1. regular C-C bond with added O near the interface of SiO2 on the polar faces of 4H-SiC (model 4), at a depth of 1.1 Å in 4H-SiC, measured from interface 1 between its Si face (0001) and SiO2: HISS (remark: one site in one model; the passivant doesn't stay bonded at the defect; the defect moves or rebonds away from this site; includes a wider rearrangement of the stack; the same calculation in HSE06 missed its lab check) thermodynamic transition level ε(+2/0) relative to the 4H-SiC valence band maximum 1.19 eV